Computed values

1. V8Zn (space group I4/mmm): PET-OMat-S (machine-learned potential) (remark: without LO-TO splitting) ω_max(Γ) 277 cm^-1
2. Hf2ZrNiSi4 (space group #25): r2SCAN meta-GGA ρ_calc 7.909 g/cc, average nearest-neighbor distance 2.501 angstrom, unit-cell edge length a 3.724 angstrom, b 7.004 angstrom, cell length c 4.984 angstrom, average Zr-site bond length (12 nearest neighbors) 2.896 angstrom
3. Mg2Ge3 (space group C2/m): GGA-PBEsol volume 19.0 Å³ per atom
4. NaSrHfNbO6 (space group #216): GGA-PBEsol calculated energy band gap 2.50 eV
5. HfPtIn5 (space group #123): HSE06 hybrid DFT bulk modulus B 89 GPa
6. C4H3BrN2 (space group #14): r²SCAN+D3(BJ) harmonic mean of the directional hole effective masses 1.868 m_e
7. NbCr2Se5S (space group Cm), +1% uniaxial strain along [010], other dimensions held: HSE06 hybrid DFT magnetic moment per atom 0.61 μ_B/atom
8. CrB-type scandium monosilicide, (100) biaxial strain, ε = +3%: DFT-LDA electronic DOS in a window of about ±0.2 eV centered on the Fermi energy 0.621 states/eV per atom, average Fermi velocity 3.766 10⁵ m/s